compound; space group; case; measured; theory; remark; result
Ca2GaSbSe5; #36; 300 K; -; r²SCAN+rVV10; -; "lattice thermal conductivity κ_L 0.97 W/mK; κ_L (isotopically pure) 0.98 W/mK; lattice thermal conductivity at a grain size of 100 nm 0.86 W/mK; lattice thermal diffusivity 0.61 mm²/s; C_V per unit volume 1.60 MJ/(m³ K); heat-capacity-weighted mean anharmonic linewidth relative to frequency (%) 4.1"
Ca2MnO6Sb; #2; 300 K; -; r²SCAN+U; -; "lattice thermal conductivity κ_L in the a direction 5.2 W/mK; lattice thermal conductivity along [010] 4.9 W/mK; lattice thermal conductivity along the c axis 6.2 W/mK"
Mg5O6Zn; #12; 600 K; -; r2SCAN meta-GGA; -; "lattice thermal conductivity κ_L in the a direction 9.0 W/mK; lattice thermal conductivity along [010] 8.6 W/mK; lattice thermal conductivity along the c axis 8.9 W/mK"
BiS6Sc3; #11; 600 K; -; r2SCAN meta-GGA; -; "lattice thermal conductivity κ_L 1.0 W/mK; κ_L (isotopically pure) 1.0 W/mK; lattice thermal conductivity at a grain size of 100 nm 0.97 W/mK; lattice thermal diffusivity 0.52 mm²/s; C_V per unit volume 1.93 MJ/(m³ K); heat-capacity-weighted mean anharmonic linewidth relative to frequency (%) 7.0"
Ca2La3O14Sb3; #166; 600 K; -; r2SCAN meta-GGA; -; "lattice thermal conductivity κ_L in the a direction 1.8 W/mK; lattice thermal conductivity along [010] 1.8 W/mK; lattice thermal conductivity along the c axis 1.8 W/mK"
calcium ferrite; #62; 300 K; -; r²SCAN+U; -; "lattice thermal conductivity κ_L in the a direction 6.0 W/mK; lattice thermal conductivity along [010] 11 W/mK; lattice thermal conductivity along the c axis 5.5 W/mK"
MnS2Se2V2; #12; 600 K; -; r2SCAN meta-GGA; -; "lattice thermal conductivity κ_L 1.9 W/mK; κ_L (isotopically pure) 1.9 W/mK; lattice thermal conductivity at a grain size of 100 nm 1.6 W/mK; lattice thermal diffusivity 0.88 mm²/s; C_V per unit volume 2.19 MJ/(m³ K); heat-capacity-weighted mean anharmonic linewidth relative to frequency (%) 5.1"
Ni2O6Rb2Te; #12; 300 K; -; r²SCAN+U; -; "lattice thermal conductivity κ_L in the a direction 4.1 W/mK; lattice thermal conductivity along [010] 4.0 W/mK; lattice thermal conductivity along the c axis 2.7 W/mK"
ordered Ga0.2Al0.8Sb; #44; 600 K; -; r²SCAN+rVV10; -; "lattice thermal conductivity κ_L in the a direction 17 W/mK; lattice thermal conductivity along [010] 14 W/mK; lattice thermal conductivity along the c axis 16 W/mK"
AsBaS3; #14; 600 K; -; r²SCAN+rVV10; -; "lattice thermal conductivity κ_L 0.72 W/mK; κ_L (isotopically pure) 0.72 W/mK; lattice thermal conductivity at a grain size of 100 nm 0.59 W/mK; lattice thermal diffusivity 0.48 mm²/s; C_V per unit volume 1.49 MJ/(m³ K); heat-capacity-weighted mean anharmonic linewidth relative to frequency (%) 6.0"
Ba2Cs3Se6U; #12; 300 K; -; r²SCAN+rVV10; -; "lattice thermal conductivity κ_L in the a direction 1.1 W/mK; lattice thermal conductivity along [010] 1.0 W/mK; lattice thermal conductivity along the c axis 0.86 W/mK"
platinum diphosphide; #58; 300 K; PtP2 (Pa-3): thermal conductivity = 0.26 W/(cm K) (polycrystal, 300 K, hot-pressed sample), thermal conductivity = 0.26 W/(cm K), or 26 W/(m K) (polycrystal, 300 K, hot-pressed); r2SCAN meta-GGA; -; "lattice thermal conductivity κ_L in the a direction 66 W/mK; lattice thermal conductivity along [010] 72 W/mK; lattice thermal conductivity along the c axis 94 W/mK"
ordered Sr0.5Ca0.5F; #166; 300 K; -; r2SCAN meta-GGA; "metallic, and in good metals electrons carry most of the heat; the lattice part leaves out scattering by electrons, so may be too high"; "lattice thermal conductivity κ_L in the a direction 4.4 W/mK; lattice thermal conductivity along [010] 4.4 W/mK; lattice thermal conductivity along the c axis 4.6 W/mK"
strontium hafnate; #148; 600 K; -; r2SCAN meta-GGA; -; "lattice thermal conductivity κ_L 3.8 W/mK; κ_L (isotopically pure) 3.8 W/mK; lattice thermal conductivity at a grain size of 100 nm 2.7 W/mK; lattice thermal diffusivity 1.5 mm²/s; C_V per unit volume 2.64 MJ/(m³ K); heat-capacity-weighted mean anharmonic linewidth relative to frequency (%) 4.5"
HfRh2Sb2Zr; #160; 300 K; -; r2SCAN meta-GGA; -; "lattice thermal conductivity κ_L 14 W/mK; κ_L (isotopically pure) 14 W/mK; lattice thermal conductivity at a grain size of 100 nm 8.2 W/mK; lattice thermal diffusivity 7.3 mm²/s; C_V per unit volume 1.91 MJ/(m³ K); heat-capacity-weighted mean anharmonic linewidth relative to frequency (%) 0.37"
P2PtS6; #5; 300 K; -; r²SCAN+rVV10; -; "lattice thermal conductivity κ_L in the a direction 16 W/mK; lattice thermal conductivity along [010] 15 W/mK; lattice thermal conductivity along the c axis 3.5 W/mK"
Co4O8Zn; #12; 600 K; -; r²SCAN+U; -; "lattice thermal conductivity κ_L 5.1 W/mK; κ_L (isotopically pure) 5.1 W/mK; lattice thermal conductivity at a grain size of 100 nm 4.6 W/mK; lattice thermal diffusivity 1.4 mm²/s; C_V per unit volume 3.69 MJ/(m³ K); heat-capacity-weighted mean anharmonic linewidth relative to frequency (%) 3.7"
CuF3; R-3c; at 300 K; -; r2SCAN meta-GGA; -; "lattice thermal conductivity κ_L 15 W/mK; κ_L (isotopically pure) 15 W/mK; lattice thermal conductivity at a grain size of 100 nm 11 W/mK; lattice thermal diffusivity 5.0 mm²/s; C_V per unit volume 3.06 MJ/(m³ K); heat-capacity-weighted mean anharmonic linewidth relative to frequency (%) 1.3"
HfN2OZr; #107; 300 K; -; r2SCAN meta-GGA; -; "lattice thermal conductivity κ_L in the a direction 25 W/mK; lattice thermal conductivity along [010] 25 W/mK; lattice thermal conductivity along the c axis 13 W/mK"
CoLaNaO6W; #4; 600 K; -; r²SCAN+U; -; "lattice thermal conductivity κ_L in the a direction 1.9 W/mK; lattice thermal conductivity along [010] 2.0 W/mK; lattice thermal conductivity along the c axis 1.6 W/mK"
RhS8Sb3; #166; 300 K; -; r²SCAN+rVV10; "metallic, and in good metals electrons carry most of the heat; the lattice part leaves out scattering by electrons, so may be too high"; "lattice thermal conductivity κ_L in the a direction 7.9 W/mK; lattice thermal conductivity along [010] 7.9 W/mK; lattice thermal conductivity along the c axis 1.8 W/mK"
K3Ba2US6; C2/m; at 600 K; -; r²SCAN+rVV10; -; "lattice thermal conductivity κ_L 0.85 W/mK; κ_L (isotopically pure) 0.85 W/mK; lattice thermal conductivity at a grain size of 100 nm 0.70 W/mK; lattice thermal diffusivity 0.62 mm²/s; C_V per unit volume 1.37 MJ/(m³ K); heat-capacity-weighted mean anharmonic linewidth relative to frequency (%) 7.6"
polar lithium osmate; -; 300 K; -; r2SCAN meta-GGA; -; "lattice thermal conductivity κ_L in the a direction 16 W/mK; lattice thermal conductivity along [010] 16 W/mK; lattice thermal conductivity along the c axis 22 W/mK"
Ag2BGaS4; #82; 300 K; -; r2SCAN meta-GGA; -; "lattice thermal conductivity κ_L in the a direction 1.0 W/mK; lattice thermal conductivity along [010] 1.0 W/mK; lattice thermal conductivity along the c axis 0.79 W/mK"